DFT results

Q: What does HSE06 give for the point defect In_{Al} in Cr₃Al in No. 223 (12.5% In doping)?
A: The average DOS within approximately ±0.4 eV of the Fermi level is 0.515 states/eV per atom.

Task: estimate the r²SCAN result for the point defect Cu_{Ag} in YPtAg₂ in No. 139 (1-in-18 replacement).
Answer: ΔE_sub 0.29 eV

Q: What does sX-LDA give for the ZnAl₄As₄Se (11-20) surface in No. 160 (t_film = 8.0 Å)?
A: The theoretical direct band gap is 1.808 eV.

Q: What does LDA give for Mo₂RhNi in No. 139?
A: The c13 is 231.0 GPa, the c33 is 433.4 GPa, the c44 is 171.8 GPa, the polycrystalline Poisson's ratio ν (Hill average) is 0.314, the longitudinal wave speed c_L in a polycrystal is 6.506 km s⁻¹ and the polycrystalline transverse sound velocity is 3.386 km s⁻¹.

Task: estimate the BEEF-vdW result for the Ti₃Cu₂O (001) surface in No. 213 (t_film = 8.3 Å).
Answer: average DOS within approximately ±0.2 eV of the Fermi level 1.043 states/eV per atom

Q: What does optB88-vdW give for the Sc₃HfSn₂C₂ (11-20) surface in No. 156 (t_film = 8.3 Å)?
A: The average DOS within approximately ±0.2 eV of the Fermi level is 0.475 states/eV per atom.

Task: estimate the rev-vdW-DF2 result for the point defect As_{S} (next to 1 Mo and 2 Re) in NbMo₂ReS₈ in No. 25 (1-in-16 replacement).
Answer: average DOS within approximately ±0.4 eV of the Fermi level 0.287 states/eV per atom

Task: estimate the OFR2 result for TaIrO4 in C2/m.
Answer: theoretical band gap E_g 1.22 eV

Q: What does r²SCAN give for a neutral O vacancy (site 2 of 3) in BaO6Br2 in C2/c (36-atom cell, from the pure elements)?
A: The formation enthalpy is 0.85 eV.

Q: What does PBEsol+DMFT give for Na₂ZnFeF₆ in No. 38?
A: The largest screened d-shell local moment in the paramagnetic phase is 3.915 μB and the largest unscreened (instantaneous) d-shell local moment is 3.926 μB.

Task: estimate the r²SCAN+SOC result for the Nb₂WMo₃ (010) surface in No. 65 (t_film = 6.7 Å).
Answer: average DOS within approximately ±0.2 eV of the Fermi level 0.994 states/eV per atom

Q: What does LDA give for the point defect V_{Sb}× (site 3 of 4) in Zr₃Pd₄Sb₄ in No. 1 (33-atom supercell, elemental reference states) (remark: doubtful: it includes the strain energy of another functional's geometry)?
A: The formation enthalpy is 3.51 eV.

Q: What does GGA-PBEsol give for Pb7S4Se3 in P1?
A: The lattice parameter a is 4.248 Å, the b lattice parameter is 4.248 Å and the cell parameter along the c axis is 21.07 Å.

Q: What does HSE06 give for K₄AuCuAs₂ in No. 12?
A: The theoretical widest DOS gap near the Fermi level E_F is 1.691 eV and the theoretical E_LUMO − E_HOMO is 1.691 eV.

Task: estimate the GGA-PBEsol result for Sn substituting for W in W in Im-3m (1 in 54) (remark: doubtful).
Answer: ΔE_sub 1.21 eV

Q: What does GGA-PBEsol give for LaW8C9 in R3m (close pair)?
A: The average DOS within approximately ±0.4 eV of the Fermi level is 0.303 states/eV per atom and the pair interaction energy E_int (negative values indicate attraction) is -3.088 eV.